the gas-phase dissociation Sn(OH)(Me-amd) → Sn(Me-amd) + OH (Me-amd: N,N'-dimethylacetamidinato) was studied in B2GP-PLYP-D3(BJ)//ωB97X-D3(BJ) (remark: not checked against measurements), where its bond cleavage energy at 0 K equals 3.91 eV.

the gas-phase proton-transfer reaction ZnCl2 + HI → ZnClI + HCl was studied in CCSD(T)//ωB97X-D3(BJ), where its heat of reaction ΔH at 298 K equals -22.8 kJ mol⁻¹.

the electron-induced loss of a singly charged fluorine cation from gas-phase SiF3(OSiH3) leaving neutral SiF2(OSiH3) and 2 free electrons was studied in ωB97M-V//ωB97X-D3(BJ) (remark: not checked against measurements), where its thermochemical threshold at 0 K equals 24.49 eV.

SiClI3/NiSi(111) with mixed Ni/Si termination was studied in r2SCAN+rVV10//rev-vdW-DF2 (remark: the same calculation in rev-vdW-DF2 missed its lab check), where its E_ads (negative if bound) equals -0.81 eV and its formation energy (gas-phase reference states: HCl, SiH4, HI, H2) equals -3.67 eV.

a substitutional Ta atom in the top layer of Ru(10-10) was studied in rev-vdW-DF2 (remark: this method missed its lab check on pure metals), where its E_sub (Ta replacing Ru, solid Ta and Ru as references) equals -1.06 eV and its segregation energy ΔE_seg referenced to a like site 4.6 Å beneath the surface (negative values favour this site) equals -0.31 eV.

Within ωB97M-V//ωB97X-D3(BJ), F⁺ elimination from LaFCl2⁺ in vacuum to yield LaCl2 (remark: not checked against measurements) is found to have a ΔE_diss(0 K) of 14.33 eV.

a free pair of neutral chromium and rhodium atoms (lowest electronic state found, relative to the separate atoms) was studied in scalar-relativistic Hartree-Fock (remark: not checked against measurements), where its E_int at R = 0.25 Å equals 11003.6 eV, its E_int at R = 0.3 Å equals 7157.0 eV, its E_int at R = 0.35 Å equals 4796.2 eV, its E_int at R = 0.4 Å equals 3348.8 eV, its E_int at R = 0.45 Å equals 2401.8 eV and its E_int at R = 0.5 Å equals 1766.3 eV.

A Zn atom (bonded to 4 O; 2.63 Å from the defect) at an O vacancy (charge +2; the missing O was bonded to 2 In, 1 Ga and 1 Zn; nearest metals Ga at 2.1 Å, In at 2.4 Å, Zn at 2.6 Å, In at 2.8 Å and Zn at 3.2 Å) in amorphous InGaZnO4 was studied in LAK on r2SCAN geometries (remark: such values missed their lab check; a learned potential made the glass; includes a lasting rearrangement of the glass), where its ⁶⁷Zn quadrupole coupling C_Q (eQV_zz/h) equals 29.3 MHz.

Within CCSD(T)//ωB97X-D3(BJ), the electron-induced loss of a singly charged iodine cation from gas-phase IrI3 leaving neutral IrI2 and 2 free electrons (remark: not checked against measurements; includes a large, rough spin-orbit shift; a ground state's spin is unsure) is found to have a thermochemical threshold at 0 K of 11.68 eV.

A surface Zr atom (bonded to 6 O, and to O of the adsorbate; 1.3 Å below the adsorbate-free surface's top heavy atom; one of 2 alike) beside reacted acetylacetone (enol) (split into C5H7O2 (on Zr) and H (on O)) on clean monoclinic ZrO2(-111) slab (coverage 0.75 per nm²) was studied in r2SCAN on r2SCAN+rVV10 geometries (remark: other products may be lower), where its ground-state q_Bader(Zr) equals 2.67 e, its Bader charge of Zr with the core hole (hole charge included) equals 2.71 e and its spread of initial-state Zr 3d5/2 binding-energy shifts over like sites (maximum minus minimum) equals 0.08 eV.

the gas-phase dissociative electron attachment e⁻ + GeF(dmamp) → Ge(dmamp) + F⁻ (dmamp: 1-dimethylamino-2-methyl-2-propoxo) was studied in PBE0-D3(BJ)//ωB97X-D3(BJ) (remark: not checked against measurements), where its thermochemical threshold at 0 K equals 2.32 eV.

Within PBEsol on rescaled r2SCAN geometries (VASP), nitrogen interstitial at an intrinsic-type stacking fault with (111) fault plane in metallic silver [Fm-3m] (remark: not checked against measurements) is found to have a defect–fault interaction energy at the energetically preferred fault site, negative if attractive of -0.216 eV.

the aqueous oxidation of the Si-B bond of SiH2(OH)-BH3⁻ (a cluster model of boron-doped silicon) by HO2⁻ (3 further explicit waters, etchant at 1 mol/L, an alternative to the lowest path found, multistep oxidation) was studied in ωB97M-V/C-PCM//B3LYP-D4 (remark: this method missed its lab check; continuum solvation is poor at so high a charge), where its free energy of activation ΔG_act (25 °C, max. rise from reactants or any prior minimum) equals 89.0 kJ mol⁻¹.

Within ωB97M-V//ωB97X-D3(BJ), the gas-phase ion-pair formation e⁻ + GeH2(OMe) → GeH(OMe)⁺ + H⁻ + e⁻ (remark: not checked against measurements) is found to have a thermochemical threshold at 0 K of 9.70 eV.

a free pair of neutral neon and gallium atoms (lowest electronic state found, classical scattering by the repulsive part of the potential, Ga striking Ne at rest, by laboratory energy) was studied in scalar-relativistic r2SCAN (remark: not checked against measurements), where its S_n at 446 eV equals 418 eV Å², its S_n at 1337 eV equals 739 eV Å², its S_n at 4455 eV equals 1150 eV Å² and its S_n at 13365 eV equals 1580 eV Å².

indium monophosphide [F-43m] (under a constant hydrostatic pressure of 4 GPa, in shear on (111) along [11-2], other stresses relaxed, stress and strain counted from the hydrostatic state) was studied in DFT-r2SCAN, where its length of the most stretched In–P bond at 0% shear strain equals 2.513 Å, its length of the most stretched In–P bond at 1.4% shear strain equals 2.515 Å, its length of the most stretched In–P bond at 3.5% shear strain equals 2.517 Å, its length of the most stretched In–P bond at 7% shear strain equals 2.521 Å, its length of the most stretched In–P bond at 10.5% shear strain equals 2.525 Å and its length of the most stretched In–P bond at 14% shear strain equals 2.529 Å.